First-principles data

HSE06 gives a (100) film of VGeSb (about 7 Å thick (on the ordered crystal's own axes)) a net spin moment of 0.3 Bohr magnetons per atom.
r2SCAN predicts that tetragonal LuPPt5 in P4/mmm has an atomic volume of 16 A^3/atom.
PET-OMAD-S (machine-learned potential) gives In substituting for Cd in Pb2CdSn3S6 in P-1 (1 in 4) a substitution energy of 0.1 eV.
r2SCAN gives a tetragonal CoNi5(101) slab in P4/mmm (7.1 Å thick) a mean nearest-neighbour distance of 2.368 Å, a separation of the film's two opposite outermost atomic planes of 6.156 Å and a minimum distance between any two atoms of 2.309 Å.
PBEsol+DMFT predicts that trigonal AgF6RhTl in P312 has a largest persistent d-electron local moment in the paramagnet of 0.000 Bohr magnetons and a largest instantaneous d-shell magnetic moment of 0.885 Bohr magnetons.
r2SCAN+D3(BJ) gives a S-for-O substitution (S_{O}) in trigonal BaCuIO6 in P312 (doped with 16.7% sulfur) a cell spin magnetic moment of 2 Bohr magnetons and a maximum local spin moment of 0.908 Bohr magnetons.
r2SCAN+SOC gives triclinic Al2As3Ga6N5 in P1 an average DOS within approximately ±0.4 eV of the Fermi level of 0.041 states/eV per atom.
r2SCAN+D3(BJ) gives P substituting for Se in CaCu2Sb2O4Se2 in P-1 (1 in 8) (remark: doubtful) a substitution energy of 1.1 eV.
HSE06 predicts that the neutral N vacancy (V_{N}) (site 6 of 7) in monoclinic AsGa7InN7 in Pm (cell size N_atoms = 32) has an average DOS within approximately ±0.4 eV of the Fermi level of 0.080 states/eV per atom.
MACE-MPA-0 (machine-learned potential) predicts that the neutral O self-interstitial (O_{i}) in rhombohedral LiO6Pb2Sc in R3 (40-atom host supercell, chemical potentials taken from the elemental phases) has a defect formation energy of 1.0 eV.
BEEF-vdW predicts that the (100) surface of SrPdZnGa2 in I-4m2 (8.7 Å film) (remark: doubtful) has an average DOS within approximately ±0.2 eV of the Fermi level of 0.590 states/eV per atom.
GW (G₀W₀@r2SCAN) gives monoclinic FeH2O5P in C2/c (remark: not the ground state) a calculated largest gap near EF of 3.664 eV and a calculated occupied-unoccupied gap of 3.664 eV.
r2SCAN predicts that a Se-for-Te substitution (Se_{Te}) in cubic BeTe4Zn3 in P-43m (1/16 substitution) has a substitution energy of -0.5 eV.
PBEsol predicts that an orthorhombic BGa2N3(100) slab in Imm2 (8.8 Å thick) has an electron affinity of 3.5 eV.
PBEsol gives cubic Cu2InMg in Fm-3m a formation energy of -0.1 eV per atom.
r2SCAN+rVV10 gives Se substituting for S (next to 1 Ga and 3 Rh) in Rh5GaS8 in F222 (1 in 16) an average DOS within approximately ±0.4 eV of the Fermi level of 0.327 states/eV per atom.
PBEsol gives the (110) surface of Ti2FeIr in Fm-3m (6.4 Å film) a net spin moment of 0.0 Bohr magnetons per atom.
HSE12s gives a rhombohedral In4MgNi2(10-11) slab in R-3m (7.4 Å thick) (remark: doubtful: it includes the strain energy of another functional's geometry) a surface energy of 0.9 J m⁻².
HSE06 predicts that Hg substituting for Ga in Fe2CoGaC in P2/m (1 in 6) (remark: doubtful: the cell isn't fully relaxed) has an average DOS within approximately ±0.4 eV of the Fermi level of 0.257 states/eV per atom, a spin polarization ratio near the Fermi energy of 6.52 %, a cell spin magnetic moment of 41.34 Bohr magnetons and a maximum local spin moment of 2.820 Bohr magnetons.
r2SCAN predicts that a Mg-for-Cu substitution (Mg_{Cu}) in orthorhombic CuO2Sr in Cmcm (1/8 substitution) has an average DOS within approximately ±0.4 eV of the Fermi level of 0.209 states/eV per atom.
vdW-DF-cx predicts that the (110) surface of Ti3Ru2 in P4/mmm (4.3 Å film) (remark: doubtful: it includes the strain energy of another functional's geometry) has a surface energy of 2.6 J m⁻².
r2SCAN gives the neutral Fe vacancy (V_{Fe}) (site 3 of 3) in tetragonal Fe7Ir in I4/mmm (cell size N_atoms = 32) an avg. 1NN radial relaxation around the defect (+ outward, − inward) of -0.047 Å and a largest host-atom relaxation distance of 0.140 Å.
PBEsol+D3(BJ) predicts that monoclinic HgMgSSe3Zn2 in Cm (remark: doubtful: it includes the strain energy of another functional's geometry) has a mixing enthalpy with respect to Cm MgHgZn2Se4 and Cm MgHgZn2S4 of -10.09 meV per atom.
r2SCAN predicts that the neutral O vacancy (V_{O}) in rhombohedral C2MgO6Sn in R-3 (40-atom host supercell, chemical potentials taken from the elemental phases) has a defect formation energy of 4.7 eV.